| Crystal | Symmetry | Method | Remark | Result |
|---|---|---|---|---|
| TaAg | Cmmm, No. 65 | DFT-PBE | - | density of electronic states g(E) within roughly 0.2 eV on either side of the Fermi level 0.669 states/eV per atom; mean Fermi velocity ⟨v$_{F}$⟩ 5.575 10⁵ m/s |
| PdFe | Pm-3m, No. 221 | DFT-PBE | not the ground state | enthalpy of formation 0.1 eV per atom |